{"compound": "In2AlAsSe3", "space_group": "#8", "method": "r2SCAN+rVV10", "Se vacancy formation energy E_vac at the surface [eV]": 1.01}
{"compound": "Ni20Ga3B6", "space_group": "Fm-3m", "method": "r2SCAN", "calculated density [g/cc]": 8.55, "energy above the convex hull of competing phases [meV per atom]": -17, "crystal binding energy relative to isolated atoms [eV/atom]": 5.10, "density of states at the Fermi level [per eV per atom]": 0.44}